First-principles data

* cubic Sc3InN(111) grown on trigonal ZrS2(0001): r2SCAN+rVV10 (remark: this method failed a lab check: work of separation) work of separation 1.87 J/m²
* tetragonal MoO2(001) grown on cubic HfN(100): r2SCAN+rVV10 work of separation 2.92 J/m², shortest distance across 2.08 Å, contact potential 2.39 eV
* orthorhombic VB(111) grown on rhombohedral KBrO3(11-20): r2SCAN+rVV10 (remark: this method failed a lab check: work of separation) work of separation 5.36 J/m²
* tetragonal TaO2(110) grown on cubic LuMg(110): r2SCAN+rVV10 work of separation 2.59 J/m², shortest distance across 2.01 Å, contact potential 0.46 eV
* cubic InP(111)B grown on hexagonal CdSe(10-10): r2SCAN+rVV10 work of separation 0.95 J/m², shortest distance across 2.52 Å, interface dipole -0.54 eV
* antifluorite Na2Te(110) grown on rhombohedral KPrS2(10-14): r2SCAN+rVV10 work of separation 0.38 J/m², shortest distance across 2.76 Å, interface dipole 0.20 eV
* orthorhombic Cu3Sn(001) grown on orthorhombic CrB(111): r2SCAN+rVV10 work of separation 2.31 J/m², shortest distance across 2.04 Å, contact potential -0.44 eV
* Pbam PbZrO3(011) on P63/mmc MoTe2(0001): r2SCAN+rVV10 work of separation 0.31 J/m², shortest distance across 2.91 Å, interface dipole 0.05 eV